We ran GGA-PBE on rhombohedral AgTaS3 (R3c) and found that its electron effective mass is 0.50 mₑ.
We ran GGA-PBE on rhombohedral MnCoSn2O6 (R3) (-1.5% equibiaxial strain in (0001)) (remark: not the ground state; doubtful) and found that its density of states within about 0.2 eV of the Fermi energy is 0.180 states/eV per atom and its spin polarization ratio near the Fermi energy is 28.69 %.
When trigonal MoSnTe4 (P3m1) is calculated with r²SCAN (remark: doubtful: it includes the strain energy of another functional's geometry), the formation energy is 0.02 eV/atom.
We ran PBEsol0 on trigonal HfSeS (P-3m1) and found that its calculated electronic band gap is 1.43 eV.
When CSi3O8 (Cmmm) is calculated with GW (G₀W₀@PBEsol), the calculated minimum direct band gap is 3.966 eV.
We ran PW91 on monoclinic GeSiO4 (P21/c) (ε_[010] = -0.5%, uniaxial) and found that its calculated minimum direct band gap is 3.080 eV.
We ran GGA-PBE on SnGe3 (P-3m1) and found that its lowest optical phonon frequency at Γ (imaginary shown as negative) is 36.58 cm-1.
When trigonal SbAlAs2 (P3m1) is calculated with GGA-PBEsol, the formation energy is 0.03 eV/atom.
When trigonal Ga4TeSe2S (P3m1) is calculated with MACE-MPA-0+D3(BJ) (machine-learned potential), the B0 is 31 GPa.
We ran PET-MAD-S 1.6 (machine-learned potential) on a sheet of MoSeTe and found that its lowest optical phonon frequency at Γ (imaginary shown as negative) is 128.3 cm-1.
When trigonal GaAl5N3As3 (P3m1) is calculated with r²SCAN, the density of states within about 0.4 eV of the Fermi energy is 0.077 states/eV per atom.
When BaCaZr2O6 (P4/mmm) is calculated with SevenNet-0 (machine-learned potential), the formation energy is -3.18 eV/atom.